Simulation summary

According to r²SCAN+rVV10, the Nd-Bi compound NdBi$_{2}$ (space group Cmcm) has an enthalpy of formation of -0.8 eV atom⁻¹. At the r²SCAN+rVV10 level, the barium zinc tantalum oxide Ba$_{2}$ZnTaO$_{6}$ (space group Fm-3m) shows an enthalpy of formation of -2.8 eV atom⁻¹. At the r2SCAN level, Pd3CuH4 (space group Pbam) shows an enthalpy of formation of 0.0 eV atom⁻¹. According to r2SCAN, the Ti-Ta-W compound TiTa$_{2}$W (space group F-43m) has an enthalpy of formation of 0.0 eV atom⁻¹. At the HSE06 level, ZrNbO3N (space group P21/c) shows an enthalpy of formation of -2.7 eV atom⁻¹. According to r²SCAN+rVV10, NaLiCa$_{4}$Sb$_{2}$O$_{2}$ (space group P4/mmm) has an enthalpy of formation of -1.9 eV atom⁻¹. At the r2SCAN level, the cesium barium palladium silicide CsBa$_{2}$Pd$_{2}$Si$_{15}$ (space group I4$_{1}$md) (non-spin-polarized) shows an enthalpy of formation of -0.2 eV atom⁻¹. At the r2SCAN level, the calcium cobalt manganese nitride Ca$_{2}$CoMnN$_{2}$ (space group P4$_{2}$/mnm) shows an enthalpy of formation of -0.7 eV atom⁻¹. At the r²SCAN+rVV10 level, the Hg-Tl-Bi compound Hg$_{2}$TlBi$_{2}$ (space group I4/mmm) shows an enthalpy of formation of 0.1 eV atom⁻¹. According to r2SCAN, Be$_{4}$AlAsSe$_{4}$ (space group I-4) has an enthalpy of formation of -0.8 eV atom⁻¹. At the r2SCAN level, the strontium vanadium molybdenum oxide Sr$_{2}$VMoO$_{6}$ (space group P4/mmm) shows an enthalpy of formation of -2.9 eV atom⁻¹. At the r²SCAN+rVV10 level, Sc$_{2}$Ge$_{2}$O$_{7}$ (space group P4$_{3}$2$_{1}$2) shows an enthalpy of formation of -2.8 eV atom⁻¹. At the PBEsol level, SnC$_{2}$Sb$_{3}$ (space group P3m1) shows an enthalpy of formation of 0.0 eV atom⁻¹. At the r2SCAN level, the hafnium tantalum nitride Hf$_{2}$TaN$_{3}$ (space group P6$_{3}$/mmc) shows an enthalpy of formation of -1.6 eV atom⁻¹. At the r2SCAN level, Rb7Hf2Re3O12(BO3)4 (space group P3) shows an enthalpy of formation of -2.4 eV atom⁻¹. According to r²SCAN+U, the bismuth iron indium oxide Bi$_{2}$FeInO$_{6}$ (space group R3) has an enthalpy of formation of -1.6 eV atom⁻¹. According to r2SCAN, the Y-In-Bi compound Y$_{2}$InBi$_{3}$ (space group P-3m1) has an enthalpy of formation of -0.6 eV atom⁻¹. According to r²SCANh, the indium gallium nitride InGa$_{2}$N$_{3}$ (space group Cmc2$_{1}$) has an enthalpy of formation of -0.5 eV atom⁻¹. At the r2SCAN level, the scandium hafnium silver boride ScHf$_{4}$Ag$_{2}$B$_{8}$ (space group P3m1) shows an enthalpy of formation of -0.8 eV atom⁻¹. At the rev-vdW-DF2 level, pyrite-type PdSe$_{2}$ shows an enthalpy of formation of -0.3 eV atom⁻¹. At the r2SCAN level, YAgS2 (space group P3m1) shows an enthalpy of formation of -1.6 eV atom⁻¹. According to r²SCANh, chalcopyrite ZnGeAs2 (space group I-42d) has an enthalpy of formation of -0.2 eV atom⁻¹. Experiment gives ZnGeAs2 (I-42d) a formation enthalpy of -73.2 kJ/mol. At the r2SCAN level, the thallium gallium aluminum sulfide TlGaAl$_{2}$S$_{5}$ (space group Pna2$_{1}$) shows an enthalpy of formation of -1.1 eV atom⁻¹. According to r²SCAN+rVV10, P$_{2}$Se$_{3}$ (space group P2$_{1}$/c) has an enthalpy of formation of -0.1 eV atom⁻¹. At the r²SCAN+rVV10 level, Bi$_{2}$In$_{3}$Sb$_{4}$S$_{12}$Cl$_{3}$ (space group C2/m) shows an enthalpy of formation of -0.6 eV atom⁻¹. At the r2SCAN level, RbKHfTaON$_{3}$ (space group Pbca) shows an enthalpy of formation of -1.6 eV atom⁻¹. At the r²SCAN+U+rVV10 level, Pb$_{2}$CdMnS$_{2}$Br$_{4}$ (space group C2/m) shows an enthalpy of formation of -1.0 eV atom⁻¹. At the r²SCAN+rVV10 level, vysotskite (PdS) shows an enthalpy of formation of -0.5 eV atom⁻¹. Experiment gives it a formation enthalpy of -18 kcal/mol (298 K). According to r2SCAN, the tantalum cobalt silicide Ta$_{4}$CoSi (space group P4/nbm) has an enthalpy of formation of -0.4 eV atom⁻¹. At the r²SCAN+rVV10 level, the calcium lead selenide Ca$_{3}$PbSe$_{4}$ (space group I4/mmm) shows an enthalpy of formation of -1.9 eV atom⁻¹. According to r²SCAN+rVV10, the erbium chloride ErCl$_{3}$ (space group P4$_{2}$/mnm) has an enthalpy of formation of -2.7 eV atom⁻¹. Experimentally, ErCl3 (C2/m) has a formation enthalpy of -998.7 kJ/mol (298 K). According to PBEsol, Ca2Lu3N4 (space group R-3m) has an enthalpy of formation of -1.5 eV atom⁻¹.